formula & symmetry & system & theory & workfunction [eV] \\
\hline
monoclinic Cr$_3$Rh$_7$(001) & #12 & - & r2SCAN & 4.25 \\
orthorhombic ZrTi$_2$Ni(100) & #63 & non-spin-polarized & r2SCAN & 3.91 \\
monoclinic Na$_3$HgBi(10-2) & #11 & - & r2SCAN+rVV10 & 2.47 \\
tetragonal TcCo$_2$Ga$_4$(101) & #123 & - & r2SCAN & 4.66 \\
inverse perovskite La$_3$SnN(211) & - & - & r2SCAN & 2.40 \\
orthorhombic Ca$_2$Ni$_3$Si$_5$(101) & #72 & non-spin-polarized & r2SCAN & 3.91 \\